Compound  Case  Method  Result
hexacoordinate site on the (01-12) face of GaF3  ligand transfer F* + SiHCl(CH3)2 → Cl* + SiHF(CH3)2, which hands Cl to a top Ga atom (originally bonded to 6 F), 2.01 nm² cell  r²SCAN+rVV10  transition-state Bader charge of the reacting Ga atom 2.21 e; transition-state Bader charge of the reacting F atom -0.75 e; transition-state Bader charge of the reacting Si atom 2.89 e; transition-state Bader charge of the reacting Cl atom -0.75 e
otherwise clean GaAs(110) surface  reaction SiH3* → SiH2* + H* (decomposition of an adsorbed fragment; the group's H moves to a surface Ga atom that is two bonds from its site, and its Si atom bonds to a surface As atom that is three or more bonds from its site) at two bonded surface atoms (Ga-SiH3 and As-H), 1.35 nm² cell  r²SCAN+rVV10  transition-state Bader charge of the reacting Ga atom 0.78 e; transition-state Bader charge of the reacting As atom -0.69 e; transition-state Bader charge of the reacting Si atom 1.61 e; transition-state Bader charge of the reacting H atom -0.45 e